{"compound": "NaCuZnSiS4", "space_group": "I-4", "system": "(101) surface", "method": "r²SCAN", "surface energy γ [J/m2]": 0.41}
{"compound": "CaB3N", "space_group": "P4/mbm", "system": "(101) surface", "method": "r²SCAN", "surface energy γ [J/m2]": 1.21}